With HSE06, intrinsic part, bands filled at 300 K, we obtain for TiAs (titanium monoarsenide) (P63/mmc) (remark: two meshes differ by 9) a HSE06 intrinsic SHC for a spin current polarized along its flow direction of 11 ħ/e S/cm.